Computed values

Within PBEsol, the band of the bend of OH bonded to Hf (one mode per cell) at the reacting site after the step O-HfCl(OH)2* + H2O → O-Hf(OH)3* + HCl (earlier: HfCl4 binds at O-H and loses Cl as HCl, then H2O replaces the grafted group's Cl with OH, releasing HCl (twice)) on (101)-oriented alpha-cristobalite SiO2 with 4.9 Q3 Si-OH surface sites per nm² (in-plane cell area of 1.6 nm²) (remark: such values missed their lab check in r2SCAN+rVV10; the product may have lower forms; less sure, as it couples to atoms that were held) is found to have a harmonic wavenumber of 748 cm-1.